DFT results

r2SCAN gives a Gd-for-Al substitution in rhombohedral AlLaO3 [R-3c] a Bader charge of the Gd atom in charge state 0 of 2.07 e.